Simulation summary

La₃Co₂Si₂N₃ (I4/mmm)
functional: GGA-PBEsol
remark: without LO-TO splitting
ω_max(Γ): 762 cm⁻¹

Ta₅Rh₄Pd (P4/mmm), (101) surface plane, slab thickness = 5.6 Å
functional: HSE06
remark: doubtful
near-Fermi-level density of states (DOS, window half-width ≈ 0.2 eV): 0.631 states/eV per atom

Hf₄SnS₁₀ (C2/m), two-dimensional crystal, 2-layer slab
functional: r2SCAN+D3(BJ)
IP: 6.80 eV

NpSeO₅ (P2₁/m)
functional: r2SCAN+D3(BJ)
net spin moment: 0.14 μB/atom